Calculated properties

clean Ru(0001) vs. methylated amorphous SiO₂ as a proxy for SiOCH, with Si-CH₃ and OH densities of 2.8 and 1.4 nm⁻², initial uptake of tricarbonyl(trimethylenemethane)ruthenium after the inhibitor 2,2,6,6-tetramethyl-3,5-heptanedione (enol) (100 Pa; a layer with a one-molecule gap in each cell wherever it stays), 10 Pa precursor partial pressure by transition-state theory on r²SCAN+rVV10 (no better than guessing on published processes) (remark: this method missed its lab check on sticking probabilities; first steps on ideal surfaces, not a film's selectivity; one patch of a glass that a learned potential made; the limits are for a further step that takes 1 s or no time; the slab may have a lower form; this approach missed its lab check on selectivity; uptake on Ru(0001) is rough; uptake on SiOCH may be too low) => minimum log10 ratio of the uptake rate on Ru(0001) to that on SiOCH at 250 °C 9.7, minimum log10 ratio of the uptake rate on Ru(0001) to that on SiOCH at 350 °C 8.9, upper bound on log10 of the uptake-rate ratio, Ru(0001) to SiOCH, at 250 °C 11.1, upper bound on log10 of the uptake-rate ratio, Ru(0001) to SiOCH, at 350 °C 12.2